r²SCAN+U+rVV10 run on V₃TeBr₄Cl₃ (P1) finished: atomic volume = 25.9 Å³/atom
r²SCAN+U run on Ni₀.₆₆₇Cu₀.₃₃₃Nb₂O₆ (Pbcn), randomly substituted solid solution (remark: The cell didn't keep the structure that is given, since the atoms of one kind of site moved 0.08 Å together, so its values are those of a distorted form) finished: atomic volume = 11.2 Å³/atom
r²SCAN+rVV10 run on Ba₆IrIn (C2/m) finished: atomic volume = 51.8 Å³/atom
r²SCAN run on Ba3V0.5As1.5O8 (R-3m), random alloy finished: atomic volume = 15.8 Å³/atom
r²SCAN run on BN0.923P0.077 (F-43m), random alloy finished: atomic volume = 6.3 Å³/atom
r²SCAN+rVV10 run on In0.5Ga0.5Se (P-6m2), random alloy finished: atomic volume = 27.0 Å³/atom
r²SCAN run on CuAl0.25Ga0.75Se2 (I-42d), random alloy finished: atomic volume = 21.8 Å³/atom
r²SCAN run on YbFe₂Si₂ (I4/mmm) finished: atomic volume = 15.3 Å³/atom
r²SCAN run on Mo₀.₅Ni₁.₅B (I4/mcm), randomly substituted solid solution finished: atomic volume = 9.6 Å³/atom
r²SCAN run on In₁.₅Dy₀.₅O₃ (Ia-3), randomly substituted solid solution finished: atomic volume = 13.6 Å³/atom
r²SCAN+rVV10 run on Al0.733V0.267Sb (F-43m), random alloy finished: atomic volume = 29.4 Å³/atom
r²SCAN run on Y₂O₂.₈₁₂Se₀.₁₈₈ (Ia-3), randomly substituted solid solution finished: atomic volume = 15.6 Å³/atom